Calculated properties

## Sn2NbHf6 [P-62m]
r2SCAN results
shear modulus: 51.0 GPa
Young's modulus: 133 GPa
Poisson ratio: 0.30
density: 11.7 g/cm³
hydrostatic bulk modulus: 110 GPa
universal anisotropy index: 1.2

## Sc2HfSb3 [I4/mmm]
r²SCAN+rVV10 results
interband ε2 (0.5 eV): 12
interband ε2 (0.75 eV): 10
interband ε2 (1 eV): 10
interband ε2 (1.25 eV): 10
interband ε2 (1.5 eV): 13
interband ε2 (2 eV): 13

## Sr2UNpO6 [P21/c]
HSE06 results
computed band gap: 2.2 eV

## La2Se3O12 [C2/c]
r2SCAN results
volume: 16 Å³/atom